DFT results

[RPBE] threefold-coordinated Si atom with one dangling bond and three C neighbours, near the interface between SiO2 and 4H-SiC(11-20), 0.8 Å into the 4H-SiC from interface 1, total charge 0, reaction: Si• + H2 → Si-H + H (remark: one path at one site in one model; the end is hardly a minimum; the same calculation in HSE06 missed its lab check): E_FS relative to neutral DB + H2(g) = 1.14 eV
[r²SCAN] a Si dangling bond (backed by three O) near the interface of SiO2 on Si0.75Ge0.25(001) strained to Si, 3.6 Å into the amorphous SiO2 from interface 2, total charge 0, reaction: Si• + H2 → Si-H + H (remark: one path at one site in one model; the products have a lower arrangement; the same calculation in HSE06 missed its lab check): E_FS relative to neutral DB + H2(g) = 0.37 eV
[HSE] a Si dangling bond (backed by three Si) near the interface of SiO2 on Si(001) (model 3), 0.8 Å into the Si from interface 2, total charge 0, reaction: Si• + H2 → Si-H + H (remark: one path at one site in one model; the end is hardly a minimum; this method missed its lab check): E_FS relative to neutral DB + H2(g) = 1.37 eV
[HISS] an N dangling bond (backed by two Si) near the interface of Si3N4 on the polar faces of Al0.25Ga0.75N, 3.3 Å into the amorphous Si3N4 from interface 2, the N face, (000-1), of Al0.25Ga0.75N against Si3N4, total charge 0, reaction: N• + H2 → N-H + H (remark: one path at one site in one model; the released atom ends up bonded, not free; an end point may not be fully relaxed; the path dips below its end; not checked against measurements): E_FS relative to neutral DB + H2(g) = -1.31 eV
[HSE] threefold-coordinated Si atom with one dangling bond and three C neighbours, near the interface between Al2O3 and 4H-SiC(0001), 0.9 Å into the 4H-SiC from interface 1, the Si face, (0001), of 4H-SiC against Al2O3, total charge 0, reaction: Si• + H2 → Si-H + H (remark: one path at one site in one model; the end was held apart, and is no minimum; this method missed its lab check): E_FS relative to neutral DB + H2(g) = 1.18 eV
[LC-ωPBE] threefold-coordinated N with a dangling bond (bonded to two Si and one Ga) near Si3N4/GaN interfaces on polar GaN faces, 1.1 Å into the amorphous Si3N4 from interface 1, the Ga face, (0001), of GaN against Si3N4, total charge 0, reaction: N• + H2 → N-H + H (remark: one path at one site in one model; the released atom ends up bonded, not free; an end point may not be fully relaxed; the path dips below its end; the products have a lower arrangement; not checked against measurements): E_FS relative to neutral DB + H2(g) = 0.73 eV